First-principles data

formula; symmetry; functional; ΔE_coh (AFQMC − DFT) [eV atom⁻¹]
AgAl3As2Te2; P-4m2; AFQMC on cohesion (against r2SCAN+rVV10); -0.11